r2SCAN+D4 gives pyrochlore Ti2Y2O7 (remark: without LO-TO splitting) a highest zone-center phonon frequency of 791 cm-1.
rev-vdW-DF2 predicts that vaesite (NiS2) has an isotropic shear modulus of 48.8 GPa, an isotropic Young's modulus of 127 GPa, an isotropic Poisson's ratio of 0.296, an elastic constant C11 of 156 GPa, an elastic constant C12 of 77.0 GPa and an elastic constant C13 of 77.0 GPa.
SCAN predicts that Tl2O (R-3m) has a lattice constant a of 3.537 Å and a lattice constant c of 38.846 Å. Measurements on Tl2O (R-3m) find a = 3.516, c = 37.67 Å (trigonal).
DFT (LDA) predicts that YTe3 (Cmcm) has a lattice constant a of 4.194 Å, a lattice constant b of 25.064 Å and a lattice constant c of 4.311 Å.